diamond cubic Si (Fd-3m), interstitial Ni, neutral by HSE06 hybrid DFT (remark: rough, as an atom is too loosely held to be harmonic) -> minimum principal value of the onsite force-constant tensor Φ_ii of the nickel atom 0.7 eV/Å², on-site force constant of Ni along the intermediate principal axis 7.8 eV/Å², on-site force constant of Ni along the stiffest direction 7.8 eV/Å²
4H-silicon carbide, Ni dopant on a C site, 4H structure, nickel shifted off the quasicubic carbon site to an interstitial-like position next to the vacancy, charge state +2 by HSE06 hybrid DFT (remark: from a small supercell, whose images affect the defect strongly) -> minimum principal value of the onsite force-constant tensor Φ_ii of the nickel atom 10.4 eV/Å², on-site force constant of Ni along the intermediate principal axis 17.3 eV/Å², on-site force constant of Ni along the stiffest direction 17.8 eV/Å²
zinc-blende Ge0.5Si0.5 (F-43m, no. 216), Ni at an interstitial site, ordered structure, neutral charge state by DFT (PBEsol) (remark: rough, as an atom is too loosely held to be harmonic) -> minimum principal value of the onsite force-constant tensor Φ_ii of the nickel atom 1.2 eV/Å², on-site force constant of Ni along the intermediate principal axis 6.8 eV/Å², on-site force constant of Ni along the stiffest direction 6.8 eV/Å²
monoclinic hafnium oxide (P2_1/c, no. 14), Ni at an interstitial site, q = +2 by DFT (PBEsol) -> minimum principal value of the onsite force-constant tensor Φ_ii of the nickel atom 9.5 eV/Å², on-site force constant of Ni along the intermediate principal axis 32.0 eV/Å², on-site force constant of Ni along the stiffest direction 36.4 eV/Å²
α-Al2O3 (R-3c), Ni on Al's site, charge -1, 2 unpaired electrons by DFT (PBEsol) -> minimum principal value of the onsite force-constant tensor Φ_ii of the nickel atom 14.8 eV/Å², on-site force constant of Ni along the intermediate principal axis 17.9 eV/Å², on-site force constant of Ni along the stiffest direction 17.9 eV/Å²